{"compound": "Si vacancy (V_Si) near the interface of SiO2 with the polar basal faces of 4H-SiC", "system": "interface 1 (SiO2 on the silicon face, (0001), of 4H-SiC), 3.2 Å into the 4H-SiC", "method": "DFT-HSE06", "remark": "one site in one model; a metastable level; the defect moves or rebonds away from this site; this method missed its lab check", "thermodynamic transition level ε(+1/0) relative to the 4H-SiC valence band maximum [eV]": 2.29, "thermodynamic transition level ε(0/-1) relative to the 4H-SiC valence band maximum [eV]": 1.45}